First-principles data

r2SCAN+U run on (010)-oriented triclinic Co3Ca2O8 surface (P-1, #2), terminated by O over O and Ca finished: surface energy = 1.07 J/m²
r2SCAN+rVV10 run on (311)-oriented monoclinic Nd7S6Cl9 surface (P2/c, #13), terminated by Cl over Cl, Cl and S2Cl2 finished: surface energy = 0.55 J/m²
r²SCAN run on Ca3SiO (Pnma), (100) surface, ending in Ca over CaSiO (remark: The ionisation energy lies outside the usual range, so it may be wrong) finished: surface energy = 0.86 J/m²
r²SCAN run on (11-1)-oriented monoclinic GdO2 surface (C2/m, #12), terminated by O over O and Gd finished: surface energy = 0.91 J/m²
r²SCAN run on (001)-oriented monoclinic Pd2Ca3P4 surface (C2/m, #12), terminated by P over Ca finished: surface energy = 0.92 J/m²
r²SCAN run on (10-11)-oriented rhombohedral BiSrBa3O6 surface (R-3, #148), terminated by a half-occupied layer of Bi over O and BaO finished: surface energy = 0.70 J/m²
r2SCAN+rVV10 run on (10-10)-oriented hexagonal Y2PTe surface (P63/mmc, #194), terminated by Te (out of Y2Te) over 2 Y (out of Y2Te) and 2 P finished: surface energy = 1.07 J/m²
r²SCAN run on (0001)-oriented hexagonal Mn2Er surface (P63/mmc, #194), terminated by a half-occupied layer of Mn over Er finished: surface energy = 1.58 J/m²